Simulation summary

r2SCAN meta-GGA run on NaDyMgSe₃ (space group #14) finished: modulus of elasticity in shear = 29 GPa, Young's modulus E = 72 GPa
r2SCAN meta-GGA run on CuGa₃As₂Se₂ (space group #115) finished: modulus of elasticity in shear = 39 GPa, Young's modulus E = 98 GPa
r2SCAN meta-GGA run on Y₂MgPdO₆ (space group #14) finished: modulus of elasticity in shear = 84 GPa, Young's modulus E = 217 GPa
r2SCAN meta-GGA run on PaCuSi (space group #194) finished: modulus of elasticity in shear = 87 GPa, Young's modulus E = 216 GPa